* trigonal Au$_{6}$GeBi$_{2}$ (space group P$\bar{3}$m1, no. 164), (0001)-oriented surface, 5.8 Å thick: HSE03 (remark: doubtful: it includes the strain energy of another functional's geometry) surface energy 0.5 J/m²
* tetragonal magnesium difluoride, (110)-oriented surface, 13.1 Å thick: r2SCAN+D4 surface energy 0.9 J/m²
* orthorhombic Al$_{2}$CoHf (space group Cmcm, no. 63), (001)-oriented surface, 9.9 Å thick: HSE06 (remark: doubtful: it includes the strain energy of another functional's geometry) surface energy 2.2 J/m²
* tetragonal PtZnCaGe$_{2}$ (space group I$\bar{4}$m2, no. 119), (100)-oriented surface, 8.3 Å thick: r²SCAN surface energy 1.0 J/m²
* rhombohedral dizirconium carbide (Zr$_{2}$C) (space group R$\bar{3}$m, no. 166), (11$\bar{2}$0)-oriented surface, 5.0 Å thick: PBEsol surface energy 2.6 J/m²
* tetragonal Co$_{4}$ZrGe$_{6}$ (space group I$\bar{4}$2m, no. 121), (001)-oriented surface, 8.5 Å thick: SevenNet-l3i5 (machine-learned potential) surface energy 0.9 J/m²
* LaCo2Ga5 (space group Immm), (010) surface, 17.1 Å film: BEEF-vdW (remark: doubtful: it includes the strain energy of another functional's geometry) surface energy 1.2 J/m²
* tetragonal Cu$_{2}$Ag (space group I4/mmm, no. 139), (110)-oriented surface, 5.7 Å thick: SevenNet-l3i5 (machine-learned potential) surface energy 1.1 J/m²
* tetragonal SnHf$_{2}$ (space group I4/mmm, no. 139), (001)-oriented surface, 14.4 Å thick: PET-OMAD-S (machine-learned potential) surface energy 2.4 J/m²
* SrPdP (space group P-6m2), (11-20) surface, 8.2 Å film: LDA (remark: doubtful: it includes the strain energy of another functional's geometry) surface energy 1.3 J/m²
* monoclinic Nb$_{3}$Ta$_{8}$ (space group C2/m, no. 12), (110)-oriented surface, 13.3 Å thick: PBEsol surface energy 2.8 J/m²
* orthorhombic NiCoSi$_{2}$ (space group Pmc2$_{1}$, no. 26), (010)-oriented surface, 17.3 Å thick: PBEsol surface energy 3.3 J/m²
* BaTiO3 (space group P21/m), (001) surface, 18.9 Å film: PET-OMat-S (machine-learned potential) surface energy 0.3 J/m²
* cubic Al$_{12}$Re (space group Im$\bar{3}$, no. 204), (001)-oriented surface, 7.5 Å thick: PET-OMAD-S (machine-learned potential) surface energy 1.2 J/m²
* high-pressure orthorhombic iron tetraphosphide, (110)-oriented surface, 8.9 Å thick: HSE06 (remark: doubtful: it includes the strain energy of another functional's geometry) surface energy 1.4 J/m²
* hexagonal Al$_{3}$ZnCa$_{3}$Ge$_{2}$ (space group P$\bar{6}$2m, no. 189), (10$\bar{1}$0)-oriented surface, 18.1 Å thick: HSE06 (remark: doubtful: it includes the strain energy of another functional's geometry) surface energy 0.9 J/m²
* Mn3Ni (space group I4/mmm), (100) surface, 3.5 Å film: PET-OMat-S (machine-learned potential) surface energy 2.3 J/m²
* orthorhombic FeEuO$_{3}$ (space group Pnma, no. 62), (100)-oriented surface, 8.0 Å thick: PET-OMat-S (machine-learned potential) (remark: not the ground state) surface energy 0.9 J/m²
* PbZr$_{2}$C MAX phase, (11$\bar{2}$0)-oriented surface, 8.4 Å thick: vdW-DF (remark: doubtful: it includes the strain energy of another functional's geometry) surface energy 1.7 J/m²
* tetragonal K$_{4}$H$_{3}$F (space group I4/mmm, no. 139), (100)-oriented surface, 13.7 Å thick: SevenNet-0+D3(BJ) (machine-learned potential) surface energy 0.2 J/m²
* LaAu4 (space group I4/mmm), (001) surface, 9.7 Å film: optB86b-vdW (remark: doubtful: it includes the strain energy of another functional's geometry) surface energy 1.0 J/m²
* rhombohedral LiK$_{5}$Sb$_{2}$ (space group R$\bar{3}$m, no. 166), (10$\bar{1}$0)-oriented surface, 8.6 Å thick: r2SCAN+D3(BJ) surface energy 0.5 J/m²
* rhombohedral ZnCuBa$_{2}$ (space group R3m, no. 160), (11$\bar{2}$0)-oriented surface, 4.5 Å thick: HSE06 (remark: doubtful: it includes the strain energy of another functional's geometry) surface energy 0.4 J/m²
* tetragonal Y$_{2}$Sb (space group I4/mmm, no. 139), (100)-oriented surface, 4.4 Å thick: r2SCAN+D3(BJ)-ATM+SOC (remark: doubtful: it includes the strain energy of another functional's geometry) surface energy 1.1 J/m²
* orthorhombic GaBiO$_{3}$ (space group Pnma, no. 62), (100)-oriented surface, 8.4 Å thick: SevenNet-0 (machine-learned potential) surface energy 0.6 J/m²
* tetragonal Ga$_{2}$AuPtLa (space group P4/nmm, no. 129), (110)-oriented surface, 4.4 Å thick: HSE06 (remark: doubtful: it includes the strain energy of another functional's geometry) surface energy 1.1 J/m²
* BaAu3Ge (space group I4mm), (100) surface, 9.5 Å film: r²SCAN surface energy 0.7 J/m²
* rhombohedral TlAgO$_{2}$ (space group R$\bar{3}$m, no. 166), (11$\bar{2}$0)-oriented surface, 12.0 Å thick: PBEsol surface energy 0.6 J/m²
* Ag6InAl (space group R-3), (11-20) surface, 3.8 Å film: r²SCAN surface energy 1.0 J/m²
* monoclinic Zn$_{2}$Y$_{3}$Si$_{4}$ (space group C2/m, no. 12), (001)-oriented surface, 15.7 Å thick: PET-OMat-S (machine-learned potential) surface energy 1.0 J/m²
* cubic GaPdY$_{2}$ (space group Fm$\bar{3}$m, no. 225), (110)-oriented surface, 9.9 Å thick: r2SCAN+D3(BJ)-ATM surface energy 1.2 J/m²
* monoclinic AlIn$_{2}$As$_{3}$ (space group C2, no. 5), (100)-oriented surface, 6.3 Å thick: PBEsol surface energy 0.7 J/m²